Q: What does DFT (LDA) give for the (110) tetragonal Al2Ru surface (I4/mmm, tetragonal) (4.5 Å slab) (remark: doubtful: it includes the strain energy of another functional's geometry)?
A: The γ_surf is 2.22 J m-2.